HSE06 gives $\mathrm{Ga_{Sn}}$–$\mathrm{Ga_{Sn}}$ in rutile SnO$_2$ (No. 136) (most stable geometry for each charge state) (remark: the pair may not be bound; not checked against measurements) a lowest principal value of the defect elastic dipole, q = -2, Fermi energy at the valence-band maximum (expansion positive) of -14.7 eV, an intermediate principal double-force moment of the defect (elastic dipole, positive = expansive), charge -2, Fermi level at the top of the valence band of -8.1 eV and a highest principal component of the elastic dipole tensor, P$_{max}$ (charge state -2, Fermi level at the valence band maximum, positive for expansion of the host) of -7.9 eV. harmonic transition-state theory on r²SCAN+rVV10//rev-vdW-DF2 predicts that CH$_3$CH$_2$OH(ads) → CH$_3$CH$_2$O(ads) + H(ads) on Ir(111) at a CH$_2$CHCH$_2$ precoverage of 2.9 nm⁻² (1.03 nm² surface supercell) (remark: the same calculation in rev-vdW-DF2 missed its lab check on clean surfaces' barriers; the layer rearranges into a higher form than its reference, and a lower one may exist) has a base-10 logarithm of the per-site reverse rate constant in s⁻¹ at 300 °C and unit coverages of 6.8. PBEsol gives titanium-doped o-HfO$_2$ (Pbcn), dopant content 12.5% of cation sites (Hf$_{28}$Ti$_4$O$_{64}$ SQS supercell, one configuration, matched to the polar phase's (111) plane at +2% biaxial strain, own lowest-energy orientation) (remark: not checked against measurements) a theoretical band gap (counting any defect levels) of 3.32 eV. DD-PBE0 on HSE06 geometries gives $\mathrm{Au_{Si}}$–$\mathrm{Ga_{Si}}$ in Si (charge 0, spin 1, about C3v symmetry, nucleus: Si with 4 Si at 2.36 to 2.37 Å, 5.82 Å from the atom with the most spin, mean of 3 alike) (remark: the ground state is unsure) a site spin magnetisation (Voronoi-cell integration) of 0.020 electrons. HSE06 on r²SCAN geometries predicts that an O atom (bonded to 4 Zn; 2.91 Å from the defect) at an O vacancy holding two H (charge +2; as one H on metal and a hydroxyl; the missing O was bonded to 1 In, 1 Ga and 2 Zn; nearest metals Zn at 2.0 Å, Zn at 2.0 Å, In at 2.2 Å, Ga at 2.4 Å and Zn at 3.4 Å) in amorphous InGaZnO_x (In/Ga/Zn molar ratio 1/1/2) (remark: such values missed their lab check; a learned potential made the glass) has a ¹⁷O quadrupole coupling constant (C_Q) of 2.97 MHz. binary-encounter-Bethe (BEB) theory on G0W0 levels//ωB97X-D3(BJ) gives gaseous ZrF(NMe2) (name: (dimethylamido)fluorozirconium) (remark: not checked against measurements; a ground state's spin is unsure) a Maxwell-averaged electron ionisation rate coefficient ⟨σv⟩ at T$_e$ = 2 eV of 1.8e-15 m³/s, a Maxwell-averaged electron ionisation rate coefficient ⟨σv⟩ at T$_e$ = 3 eV of 8e-15 m³/s, a Maxwell-averaged electron ionisation rate coefficient ⟨σv⟩ at T$_e$ = 5 eV of 3.3e-14 m³/s and a Maxwell-averaged electron ionisation rate coefficient ⟨σv⟩ at T$_e$ = 10 eV of 1.3e-13 m³/s. rev-vdW-DF2 predicts that the reaction Ti(N(CH3)2)2Cl2* → Ti(CH3NCH2)(N(CH3)2)Cl2* + H* on Al-terminated γ-TiAl(110) precovered with 17.5 Al per nm² (1.37 nm² surface supercell) (remark: the barrier may be too high, as the path starts above the reactants' lowest state; the barrier may be too low, as DFT didn't follow the whole path) has a stretched C-H bond length in the TS geometry (bond breaking) of 1.59 Å, an absolute value of the transition-state imaginary frequency, frozen slab of 905 cm⁻¹, a net adsorbate charge at the transition state from Bader analysis of -1.91 e and a ZPE difference between transition state and initial state of -0.17 eV. HISS + one-dimensional multiphonon theory with HSE06 coupling predicts that $\mathrm{Ge_{C}}$–$\mathrm{Mg_{C}}$ in cubic C (No. 227) (μ$_{tot}$(q = 0) = 0 μB, μ$_{tot}$(q = -1) = 1 μB) (remark: it has rearranged away from the named sites; the carrier changes its orbital on the way; from an extrapolated curve; such values missed their lab check badly, and real capture can be far faster) has a σ$_n$ (direct multiphonon, 300 K, q = 0) of 5.9e-17 cm². optB88-vdW on rev-vdW-DF2 geometries predicts that an ordered monolayer of the amine C4H11N (R-NH2 → RNH2*, R = butyl) on bare RuAl(110) surface (remark: not checked against measurements; r2SCAN+rVV10's magnetism here may be an artefact; a small difference, which magnifies errors) has a reaction energy ΔE$_r$ per molecule inserted into the monolayer (from 3.19 to 3.99 molecules/nm², negative if downhill) of -1.1 eV and a reaction energy ΔE$_r$ per molecule inserted into the monolayer (from 3.99 to 5.32 molecules/nm², negative if downhill) of -0.9 eV. PBEsol ΔSCF on r²SCAN+rVV10 geometries gives a C atom (in CH3; bonded to 3 H, and to Al of the surface) of reacted AlMe2(OiPr) (split into C4H10AlO (on Al and N) and CH3 (on Al)) on bare AlN(10$\bar{1}$0) surface (0.59 nm⁻² coverage) (remark: not checked against measurements; other products may be lower) a C 1s core-electron binding energy shift (ΔCEBE) relative to C attached to 3 H and Al in an isolated (CH3)2AlOCH(CH3)2 molecule of -1.84 eV. ωB97M-V//r²SCAN+rVV10 gives the reaction H2(g) + Cl* → H* + HCl(g) (exchange with a surface group; the molecule's H atom bonds to the surface group's Cl atom, and the rest of the molecule stays on the surface) at a surface In atom on otherwise clean InP(110) (a neighbouring P bears H, 1.47 nm² cell) (remark: not checked against measurements; that state lies past the path's highest saddle) an adsorption energy before reaction (negative if bound) of -0.17 eV. PBEsol gives the band of the O-H stretch of OH bonded to Ru and Si (one mode per cell) at the reacting site before the step O-Ru(EtCp)* + N2H4 → O-Ru(NHNH2)* + EtCpH (earlier: Ru(EtCp)(dmpd) binds at O-H and loses dmpd as Hdmpd; dmpd = 2,4-dimethylpentadienyl) on OH-terminated α-cristobalite SiO$_2$(101) with 4.9 single Si-OH groups per nm² (1.6 nm² supercell) (remark: not checked against measurements; another conformer than in r2SCAN+rVV10) an integrated IR absorption intensity per cell, polarised along the surface normal of 2.1 km/mol. ωB97X-D3(BJ) gives the gas-phase oxygen transfer Ir(Me-amd)(CO) + N2O → IrO(Me-amd)(CO) + N2 (Me-amd: N,N'-dimethylacetamidinate) an activation entropy ΔS‡ at 298 K and 1 bar for the singlet pathway from isolated reactants of -171.8 J/(mol K) and a change in zero-point energy on going from the free reactants to the singlet transition state of -1.5 kJ/mol. transition-state theory on HSE06-D3(BJ)//r²SCAN+rVV10 gives the reaction O-Ti(OtBu)3* + H2O → O-Ti(OH)(OtBu)2* + tBuOH (co-reactant's ligand exchange; following O-H* + Ti(OtBu)4 → O-Ti(OtBu)3* + tBuOH; the grafted Ti is bonded to one O and one OH of the surface) on hydroxylated anatase TiO$_2$(001) with 4.7×10¹⁴ cm⁻² terminal OH groups (surface cell area 1.28 nm²) (remark: r2SCAN+rVV10 missed its lab check on barriers; the products lie above the transition state) a log10 of the rate in s⁻¹ per unoccupied site for gas-phase reactant at 1 Torr crossing the barrier at 100 °C of 3.7, a log10 of the rate in s⁻¹ per unoccupied site for gas-phase reactant at 1 Torr crossing the barrier at 200 °C of 3.2, a log10 of the rate in s⁻¹ per unoccupied site for gas-phase reactant at 1 Torr crossing the barrier at 300 °C of 2.9, a log10 of the rate in s⁻¹ per unoccupied site for gas-phase reactant at 1 Torr crossing the barrier at 400 °C of 2.8, a lg(k/s⁻¹), adsorbed state → TS, at 100 °C of 7.3 and a lg(k/s⁻¹), adsorbed state → TS, at 200 °C of 8.4. LAK ΔSCF on r²SCAN geometries predicts that an O atom (of a hydroxyl; neighbours Ga at 1.96 Å (which has 6 O), Zn at 2.07 Å (4 O); H at 0.970 Å; 0.97 Å from the defect) at interstitial H (charge -1; as a hydroxyl; nearest metals Ga at 2.4 Å, Ga at 2.6 Å, Zn at 2.6 Å, Zn at 2.8 Å and Zn at 3.0 Å) in amorphous Ga-Zn oxide (Ga:Zn = 1:2) (remark: a learned potential made the glass; metals trap two of the electrons, and in HSE06 such forms are almost never as stable as charge +1; without the cell's charged background, about 0.2 eV higher per unit of positive charge) has a XPS chemical shift ΔE$_b$ of the O 1s level relative to its mean in the defect-free film of 1.27 eV. binary-encounter-Bethe (BEB) theory on G0W0 levels//ωB97X-D3(BJ) gives gaseous InMe(OH)2 (name: dihydroxo(methyl)indium) (remark: not checked against measurements) a Maxwell-averaged electron ionisation rate coefficient ⟨σv⟩ at T$_e$ = 2 eV of 2e-16 m³/s, a Maxwell-averaged electron ionisation rate coefficient ⟨σv⟩ at T$_e$ = 3 eV of 1.9e-15 m³/s, a Maxwell-averaged electron ionisation rate coefficient ⟨σv⟩ at T$_e$ = 5 eV of 1.3e-14 m³/s and a Maxwell-averaged electron ionisation rate coefficient ⟨σv⟩ at T$_e$ = 10 eV of 7.3e-14 m³/s. PBEsol on HSE06 geometries gives Al on Hf's site next to Sc on Hf's site in monoclinic HfO2 (P21/c) (charge -1, spin 1/2, about C1 symmetry, nucleus: Hf with 7 O at 2.03 to 2.28 Å, 3.68 Å from the atom with the most spin) (remark: this charge is never the stable one; the isotropic part lacks core polarization) an isotropic hyperfine coupling constant of ¹⁷⁷Hf of -4.33 MHz and a dipolar ¹⁷⁷Hf hyperfine coupling constant T (A∥ = a$_{iso}$ + 2T) of 1.03 MHz. DD-RSH-CAM predicts that $\mathrm{Mo_{i}}$ in monoclinic Al$_7$BN$_8$ (No. 8) (ordered alloy) (remark: a lower state may be missing; less sure for a partly filled d or f shell; this method missed its lab check) has an E(3+/2+) - E$_{VBM}$ of 1.86 eV, an E$_{CBM}$ - E(3+/2+) of 4.03 eV, an E(2+/+) - E$_{VBM}$ of 2.24 eV, an E$_{CBM}$ - E(2+/+) of 3.65 eV, an E(+/0) - E$_{VBM}$ of 2.91 eV and an E$_{CBM}$ - E(+/0) of 2.98 eV. harmonic transition-state theory on r²SCAN+rVV10//rev-vdW-DF2 gives the dissociation of adsorbed SiH$_2$I$_2$ into adsorbed SiH$_2$I and I on Cl-covered, Si-terminated tetragonal MoSi$_2$(112) (8.1 Cl nm⁻²) (1.24 nm² surface supercell) (remark: the same calculation in rev-vdW-DF2 missed its lab check on clean surfaces' barriers; the surface itself rearranges; the layer rearranges into a higher form than its reference, and a lower one may exist; the layer rearranges into a lower form than its reference; the layer has a lower arrangement that the search missed; may include a further rebuilding of the surface; the barrier may be too low, as DFT didn't follow the whole path) a base-10 logarithm of the per-site reverse rate constant in s⁻¹ at 300 °C and unit coverages of 2.1. r²SCAN+rVV10 predicts that a C atom (in C2H5; bonded to 2 H and C, and to Pt of the surface) of the adsorbed product of the step ZnEt2 → ZnEt* + Et* on bare Pt(111) (coverage 0.94 per nm²) (remark: the program warned about the relaxation's electronic state; the product may have lower forms) has a bond length d(C-H) of 1.09 Å, an interatomic distance between bonded C atoms of 1.51 Å, a bond length between adsorbate C and surface Pt of 2.07 Å and a vertical distance above the highest heavy atom of the adsorbate-free surface of 2.3 Å. binary-encounter-Bethe (BEB) theory on G0W0 levels//ωB97X-D3(BJ) gives gaseous SnCl3I (name: trichloroiodotin) (remark: not checked against measurements) an E(σ$_{max}$) for electron-impact ionization of 63 eV. r2SCAN gives an O atom (bonded to 3 Ga at 1.86 to 2.02 Å) in amorphous In-Ga-O with In:Ga = 1:1 (defect-free, melt-quenched sample 5) (remark: such values missed their lab check; a learned potential made the glass) a ¹⁷O quadrupole coupling constant (C_Q) of 4.57 MHz and an asymmetry parameter η of the electric field gradient tensor of 0.60. r²SCAN with HSE06 band edges gives Cr on Al's site in YAG (Y3Al5O12) (Ia-3d) (on the 16a site with 6 O neighbours at a mean 1.92 Å, in the growth that favours it most, with chemical potentials relative to the elements of 0 eV for Cr and -2.17 eV for Al) (remark: not checked against measurements) a formation energy at the VBM for charge state +2 of -2.93 eV, a formation energy at the VBM for charge state +1 of -2.02 eV, a formation energy at the VBM for charge state 0 of 0.03 eV, a formation energy at the VBM for charge state -1 of 6.12 eV and a defect formation energy E^f for a mid-gap Fermi level of 0.03 eV. r²SCAN+rVV10 predicts that SiH2(NHtBu)2 adsorbed on GaN(0001), with NH2 on three in four of the top Ga atoms and NH3 on the rest (adsorbed as the whole molecule, 0.95 per square nanometre) (remark: the slab has an unscreened polarization field) has a surface deformation energy of 0.01 eV, a deformation energy of the adsorbate of 0.03 eV, an adsorbate-surface interaction energy relative to the deformed fragments of -0.77 eV and a nonlocal dispersion contribution to the adsorption energy of -0.54 eV. r2SCAN gives interstitial Au in amorphous HfSiO$_4$ (total cell charge 0, mean over cells of the lowest-energy site) (remark: not checked against measurements; a learned potential made the glass) a dissolution energy relative to bulk Au of 2.46 eV and an insertion energy relative to an isolated Au atom of -0.97 eV. r2SCAN gives an O atom (bonded to 3 In at 2.05 to 2.16 Å) in amorphous In-Zn-O with In:Zn = 2:1 (defect-free, melt-quenched sample 8) (remark: such values missed their lab check; a learned potential made the glass) a ¹⁷O quadrupole coupling constant (C_Q) of 6.03 MHz and an asymmetry parameter η of the electric field gradient tensor of 0.23. harmonic transition-state theory on RPBE//rev-vdW-DF2 predicts that the reaction CH3CH2CH3* → CH3CH2CH2* + H* on Si-terminated Mo5Si3(110) has a base-10 logarithm of the per-site reverse rate constant in s⁻¹ at 300 °C and unit coverages of 2.2 and a log10 of the reaction probability per gas-surface collision at 300 °C of -16.5. DD-PBE0 on HSE06 geometries gives Na on Mg's site in MgO (Fm-3m) (charge 0, spin 1/2, about Cs symmetry, nucleus: O with 5 Mg at 2.02 to 2.12 Å and 1 Na at 2.21 Å, 3.09 Å from the atom with the most spin) (remark: HSE06, which gave the structure, may spread the hole too far; its structure isn't quite that of the measured centre) a ¹⁷O isotropic hyperfine coupling constant of -3.28 MHz, a ¹⁷O anisotropic hfi parameter (A∥ − a)/2 of -6.48 MHz and a site spin magnetisation (Voronoi-cell integration) of 0.037 electrons. r²SCAN+rVV10 with HSE06 band edges predicts that $\mathrm{Pd_{i}}$ in greenockite (CdS) (under the most favourable growth conditions for the dopant, Δμ_Pd = -0.16 eV relative to the elemental phase) (remark: a lower state may be missing; not checked against measurements) has a formation energy at the VBM for charge state +2 of 0.32 eV, a formation energy at the VBM for charge state +1 of 0.60 eV, a formation energy at the VBM for charge state 0 of 1.42 eV and a defect formation energy E^f for a mid-gap Fermi level of 1.42 eV. DD-PBE0 on HSE06 geometries gives $\mathrm{Be_{Si}}$–$\mathrm{F_{i}}$ in 4H-SiC (No. 186) (4H crystal, hexagonal (h) silicon lattice site, Q = 0, electron spin 1/2, roughly Cs defect geometry) a net spin magnetization summed over all Be sites of 0.04 electrons, a net spin magnetization summed over all C sites of 0.88 electrons, a net spin magnetization summed over all F sites of 0.03 electrons and a net spin magnetization summed over all Si sites of 0.05 electrons. transition-state theory on PBEsol predicts that a single Ta adatom at a close-packed step of V(110) (remark: the same calculation in r2SCAN+rVV10 missed its lab check on barriers; the adatom is metastable, as it's lower once it enters or rearranges the surface) has an edge-diffusion jump rate per path along the base of the step at 25 °C of 8.4e+07 s⁻¹, an edge-diffusion jump rate per path along the base of the step at 100 °C of 6.3e+08 s⁻¹, an edge-diffusion jump rate per path along the base of the step at 250 °C of 6.2e+09 s⁻¹ and an edge-diffusion jump rate per path along the base of the step at 400 °C of 2.2e+10 s⁻¹. r2SCAN gives an In atom (bonded to 5 O; 2.83 Å from the defect) at interstitial H (charge -1; as a hydroxyl; nearest metals In at 2.6 Å, In at 2.8 Å, In at 2.8 Å, In at 2.8 Å and In at 2.8 Å) in amorphous In-Zn-O with In:Zn = 5:1 (remark: not checked against measurements; a learned potential made the glass; it may ionize in a larger cell; metals trap two of the electrons, and in HSE06 such forms are almost never as stable as charge +1; includes a lasting rearrangement of the glass; without the cell's charged background, about 0.2 eV higher per unit of positive charge; with the core hole its sign may differ) an initial-state In 1s core-level binding energy shift relative to the In average in the defect-free film of -0.08 eV and a change in the atom's initial-state In 1s binding energy on introducing the defect of 0.01 eV.